Simulation summary

transition-state theory on optB88-vdW//r2SCAN+rVV10 gives H2 adsorbed on a full inhibitor layer of bis(dimethylamino)dimethylsilane (bound by SiMe2(NMe2)2 + H* → SiC4H12N* + C2H7N; 1.7 per nm²) on amorphous HfO2 with 6.7 OH per nm² (1.19 nm² cell, gas at 10 Pa) (remark: r2SCAN+rVV10 missed its lab check on layers' densities and losses; one patch of a glass that a learned potential made) a log₁₀ of the equilibrium fractional surface coverage of the undissociated molecule at 250 °C, reactions excluded of -6.7.

transition-state theory on optB88-vdW//r2SCAN+rVV10 predicts that MoCl5 adsorbed on a full inhibitor layer of acetylacetone (enol) (bound by Hacac → C5H7O2* + ½ H2; 3.4 per nm²) on clean (100)-oriented TiN surface (cell footprint 1.78 nm², gas pressure set to 10 Pa) (remark: not checked against measurements; each molecule is taken to wait as the bound ion; the adsorbed precursor is ionized, so this holds only at about one per cell; with estimated vibrations) has a log₁₀ of the equilibrium fractional surface coverage of the undissociated molecule at 400 °C, reactions excluded of 0.0.

transition-state theory on r2SCAN+rVV10 gives trimethylaluminium adsorbed on methyl-functionalized amorphous SiO2 (model of SiOCH) with 2.8 Si-CH3/nm² and 1.4 OH/nm² (cell footprint 1.45 nm², gas pressure set to 10 Pa) (remark: not checked against measurements; one patch of a glass that a learned potential made; the slab may have a lower form) a log₁₀ of the equilibrium fractional surface coverage of the undissociated molecule at 250 °C, reactions excluded of -4.8.

transition-state theory on HSE06-D3(BJ)//r2SCAN+rVV10 gives MoCl5 adsorbed on a full inhibitor layer of bis(dimethylamino)dimethylsilane (bound by SiMe2(NMe2)2 + H* → SiC4H12N* + C2H7N; 2.0 per nm²), less one molecule per cell, on amorphous TiO2 with 4.1 OH per nm² (1.46 nm² cell, gas at 10 Pa) (remark: not checked against measurements; one patch of a glass that a learned potential made; with estimated vibrations) a log₁₀ of the equilibrium fractional surface coverage of the undissociated molecule at 400 °C, reactions excluded of -1.4.

transition-state theory on r2SCAN+rVV10 gives bis(cyclopentadienyl)dihydridomolybdenum adsorbed on bare Cu(111) surface (cell footprint 0.88 nm², gas pressure set to 10 Pa) a log₁₀ of the equilibrium fractional surface coverage of the undissociated molecule at 250 °C, reactions excluded of -0.2.

transition-state theory on optB88-vdW//r2SCAN+rVV10 gives tricarbonyl(cycloheptatriene)molybdenum adsorbed on beta-Si3N4 (0001) with 6.0 OH and 6.0 NH groups per nm² (cell footprint 1.50 nm², gas pressure set to 10 Pa) (remark: not checked against measurements; the slab has a lower form) a log₁₀ of the equilibrium fractional surface coverage of the undissociated molecule at 250 °C, reactions excluded of -6.3.

transition-state theory on optB88-vdW//r2SCAN+rVV10 gives AlCl3 adsorbed on bare W(110) (1.13 nm² cell, gas at 10 Pa) (remark: not checked against measurements) a log₁₀ of the equilibrium fractional surface coverage of the undissociated molecule at 250 °C, reactions excluded of 0.0.

transition-state theory on rev-vdW-DF2//r2SCAN+rVV10 predicts that MoO2Cl2 adsorbed on a full inhibitor layer of (diethylamino)trimethylsilane (bound by SiMe3(NEt2) → C4H10N* + SiC3H9*; 1.3 per nm²), less one molecule per cell, on bare Mo(110) surface (cell footprint 1.54 nm², gas pressure set to 10 Pa) (remark: not checked against measurements; with estimated vibrations) has a log₁₀ of the equilibrium fractional surface coverage of the undissociated molecule at 400 °C, reactions excluded of 0.0.